Simulation summary

## Ru(0001)/a-SiO₂/Ru(0001) stack with 1.1 extra O atoms per nm², Nb on Si's site (2.5 Å into the amorphous SiO2 from the electrode's outer plane; nearest its centre are Nb at 0.0 Å, O at 1.8 Å and O at 1.9 Å) in a stack
PBEsol on r²SCAN geometries results
remark: atoms' shifts narrowly missed their lab check; one small model of the interface
initial-state Ru 3d binding-energy shift caused by the defect (one atom 3.2 Å from the defect's centre): -0.02 eV
initial-state Si 2p binding-energy shift caused by the defect (one atom 3.3 Å from the defect's centre): 0.02 eV
initial-state Si 2p binding-energy shift caused by the defect (one atom 3.5 Å from the defect's centre): -0.03 eV
initial-state O 1s binding-energy shift caused by the defect (one atom 3.6 Å from the defect's centre): 0.14 eV
initial-state Ru 3d binding-energy shift caused by the defect (one atom 3.7 Å from the defect's centre): -0.02 eV
initial-state O 1s binding-energy shift caused by the defect (one atom 4.0 Å from the defect's centre): 0.08 eV